First-principles data

Task: estimate the r2SCAN meta-GGA result for the (110) facet of NiCuP6 (nickel copper phosphide) (space group Pn-3, cubic).
Answer: adsorption energy of NH3 by r2SCAN -0.92 eV

Task: estimate the r2SCAN meta-GGA result for Co16Si7BP8 (space group P1, triclinic) (slab: large).
Answer: adsorption energy of NH3 by r2SCAN -1.35 eV

Task: estimate the r2SCAN meta-GGA result for Mo4GaSi7 (space group Pm) (slab: large) (remark: −1.28 eV on another face).
Answer: adsorption energy of NH3 by r2SCAN -1.05 eV

Q: What does r2SCAN meta-GGA give for Co2SiP (space group C2/m) (remark: −1.05 eV on another face)?
A: The adsorption energy of NH3 by r2SCAN is -0.84 eV.

Q: What does r2SCAN meta-GGA give for Mg2Co5SiB2 (space group P4/mbm) (remark: −1.23 eV on another face)?
A: The adsorption energy of NH3 by r2SCAN is -1.01 eV.

Task: estimate the r2SCAN meta-GGA result for the (001) surface of PdRuSbTe3 (space group P21) (slab: large).
Answer: adsorption energy of NH3 by r2SCAN -1.11 eV

Task: estimate the r2SCAN meta-GGA result for the CoRuSiP(011) surface (space group Pmn21, orthorhombic) (slab: large).
Answer: adsorption energy of NH3 by r2SCAN -0.85 eV

Task: estimate the r2SCAN meta-GGA result for the (001) surface of TaSiAs (space group P4/nmm) (slab: large).
Answer: adsorption energy of NH3 by r2SCAN -0.58 eV

Task: estimate the r2SCAN meta-GGA result for the (001) facet of ZrVGe (zirconium vanadium germanide) (space group P4/nmm, tetragonal).
Answer: adsorption energy of NH3 by r2SCAN -1.02 eV

Q: What does r2SCAN meta-GGA give for the CoRuSbTe3(001) surface (space group P21, monoclinic) (slab: large)?
A: The adsorption energy of NH3 by r2SCAN is -1.02 eV.